DFT results

PET-OMat-S (machine-learned potential) gives rhombohedral AlNb2Zr3 (R32, #155) an elastic constant C11 of -379.1 GPa, an elastic constant C12 of 608.0 GPa, an elastic constant C13 of 88.56 GPa, an elastic constant C33 of 174.5 GPa and an elastic constant C44 of 18.80 GPa. PET-MAD-S 1.6 (machine-learned potential) predicts that trigonal ordered In0.5Al1.5BN3 (P3m1, #156) has an elastic constant C11 of 219.0 GPa, an elastic constant C12 of 243.8 GPa, an elastic constant C13 of 127.9 GPa, an elastic constant C33 of 520.0 GPa and an elastic constant C44 of 79.11 GPa. MACE-MPA-0 (machine-learned potential) predicts that rhombohedral ClMg2Sb (R3m, #160) (remark: doubtful: the cell is unstable against strain in DFT) has an elastic constant C11 of 53.15 GPa, an elastic constant C12 of 45.15 GPa, an elastic constant C13 of 14.88 GPa, an elastic constant C33 of 35.34 GPa and an elastic constant C44 of 11.54 GPa. WC gives fcc Ta (remark: doubtful: the cell is unstable against strain in DFT) an elastic constant C11 of 112.3 GPa, an elastic constant C12 of 257.2 GPa and an elastic constant C44 of 48.97 GPa. DFT-r2SCAN predicts that cubic Ag2O has an elastic constant C11 of 84.60 GPa, an elastic constant C12 of 83.04 GPa and an elastic constant C44 of -0.85 GPa. SevenNet-l3i5+D3(BJ) (machine-learned potential) predicts that trigonal LaO3Sc (P3m1, #156) (remark: doubtful: the cell is unstable against strain in DFT) has an elastic constant C11 of 168.9 GPa, an elastic constant C12 of 148.7 GPa, an elastic constant C13 of 73.87 GPa, an elastic constant C33 of 126.5 GPa and an elastic constant C44 of 56.09 GPa. EAM (force field) predicts that cubic AgAlCuNi (F-43m, #216) has an elastic constant C11 of 94.14 GPa, an elastic constant C12 of 112.7 GPa and an elastic constant C44 of 54.40 GPa. PET-MAD-S 1.6 (machine-learned potential) predicts that cubic RuSi2 (Fm-3m, #225) (remark: doubtful: the cell is unstable against strain in DFT) has an elastic constant C11 of 137.1 GPa, an elastic constant C12 of 142.2 GPa and an elastic constant C44 of -32.79 GPa. MACE-MPA-0 (machine-learned potential) predicts that hexagonal GeIrPd (P6_3/mmc, #194) has an elastic constant C11 of 216.0 GPa, an elastic constant C12 of 306.6 GPa, an elastic constant C13 of 153.7 GPa, an elastic constant C33 of 349.6 GPa and an elastic constant C44 of 43.36 GPa. SevenNet-l3i5 (machine-learned potential) predicts that rhombohedral PbSe2Zn (R-3m, #166) has an elastic constant C11 of 65.18 GPa, an elastic constant C12 of 59.19 GPa, an elastic constant C13 of 45.79 GPa, an elastic constant C33 of 105.6 GPa and an elastic constant C44 of 16.08 GPa. GFN1-xTB (tight binding) gives tetragonal Ag5Br4F (I4/mmm, #139) an elastic constant C11 of 66.79 GPa, an elastic constant C12 of 46.03 GPa, an elastic constant C13 of 38.09 GPa, an elastic constant C33 of 74.56 GPa and an elastic constant C44 of -8.88 GPa. PET-OMAD-S (machine-learned potential) gives TaGe (F-43m) an elastic constant C11 of 114.2 GPa, an elastic constant C12 of 93.52 GPa and an elastic constant C44 of 0.21 GPa.